{"compound": "ZnRuBaP", "space_group": "P4/nmm, #129", "method": "r2SCAN meta-GGA", "electrons per atom (filled shells, P 3p)": 3.8, "band centre from the Fermi level (filled shells, P 3p) [eV]": -4.26}
{"compound": "AuNa₂RbO₂", "space_group": "Pnnm, #58", "method": "r2SCAN meta-GGA", "electrons per atom (filled shells, Rb 4p)": 6.0, "band centre from the valence band top (filled shells, Rb 4p) [eV]": -10.73, "electrons per atom (filled shells, Au 5d)": 9.4, "band centre from the valence band top (filled shells, Au 5d) [eV]": -3.23, "electrons per atom (filled shells, O 2p)": 5.2, "band centre from the valence band top (filled shells, O 2p) [eV]": -1.72}
{"compound": "Gd₂Ba₃O₇", "space_group": "I4/mmm, #139", "method": "r2SCAN meta-GGA", "electrons per atom (filled shells, Ba 5p)": 5.9, "band centre from the Fermi level (filled shells, Ba 5p) [eV]": -11.29, "electrons per atom (filled shells, Gd 5d)": 1.5, "band centre from the Fermi level (filled shells, Gd 5d) [eV]": -2.51, "electrons per atom (filled shells, Gd 4f)": 7.0, "band centre from the Fermi level (filled shells, Gd 4f) [eV]": -2.48}
{"compound": "NbNi4Ru", "space_group": "F-43m", "method": "r2SCAN meta-GGA", "electrons per atom (filled shells, Nb 4d)": 4.3, "band centre from the Fermi level (filled shells, Nb 4d) [eV]": -2.78, "electrons per atom (filled shells, Ni 3d)": 8.8, "band centre from the Fermi level (filled shells, Ni 3d) [eV]": -2.27, "electrons per atom (filled shells, Ru 4d)": 7.4, "band centre from the Fermi level (filled shells, Ru 4d) [eV]": -2.35}
{"compound": "Al₂NbHf₃C₂", "space_group": "P3m1, #156", "method": "r2SCAN meta-GGA", "electrons per atom (filled shells, C 2p)": 3.2, "band centre from the Fermi level (filled shells, C 2p) [eV]": -3.68}
{"compound": "C₃H₅N₄NaO₆", "space_group": "P2₁/c, #14", "method": "r2SCAN+rVV10", "electrons per atom (filled shells, H 1s)": 0.6, "band centre from the valence band top (filled shells, H 1s) [eV]": -7.36}
{"compound": "C₁₂H₂₃NO₄", "space_group": "Cc, #9", "method": "r2SCAN+rVV10", "electrons per atom (filled shells, N 2p)": 3.8, "band centre from the valence band top (filled shells, N 2p) [eV]": -6.49}
{"compound": "GaInAg₂Te₂Se₂", "space_group": "C2, #5", "method": "r2SCAN+rVV10", "electrons per atom (filled shells, Se 4p)": 4.6, "band centre from the valence band top (filled shells, Se 4p) [eV]": -2.97}
{"compound": "Cr₄Sc₂Ge₃C₃", "space_group": "C2/c, #15", "method": "r2SCAN meta-GGA", "electrons per atom (filled shells, C 2p)": 3.3, "band centre from the Fermi level (filled shells, C 2p) [eV]": -3.94}
{"compound": "OsRhYb₂O₆", "space_group": "C2/m, #12", "method": "r2SCAN meta-GGA", "electrons per atom (filled shells, Yb 5d)": 1.0, "band centre from the Fermi level (filled shells, Yb 5d) [eV]": -5.72, "electrons per atom (filled shells, Yb 4f)": 13.4, "band centre from the Fermi level (filled shells, Yb 4f) [eV]": -1.17, "electrons per atom (filled shells, Rh 4d)": 7.4, "band centre from the Fermi level (filled shells, Rh 4d) [eV]": -3.28}
{"compound": "YRb₂CsI₆", "space_group": "R3, #146", "method": "r2SCAN+rVV10", "electrons per atom (filled shells, Cs 5p)": 6.0, "band centre from the valence band top (filled shells, Cs 5p) [eV]": -7.06, "electrons per atom (filled shells, Rb 4p)": 6.0, "band centre from the valence band top (filled shells, Rb 4p) [eV]": -9.66, "electrons per atom (filled shells, Y 4d)": 1.7, "electrons per atom (filled shells, I 5p)": 5.6}
{"compound": "CuCoAs", "space_group": "P4/nmm, #129", "method": "r2SCAN meta-GGA", "electrons per atom (filled shells, As 4p)": 3.9, "band centre from the Fermi level (filled shells, As 4p) [eV]": -4.82}